DFT results

| Compound | Symmetry | Method | Crystal density [g/cm^3] | Cohesive energy (E$_{coh}$) [eV/atom] |
|---|---|---|---|---|
| Fe$_{3}$Al$_{2}$Si$_{3}$ | P$\bar{1}$, no. 2 | r2SCAN | 5.31 | 4.69 |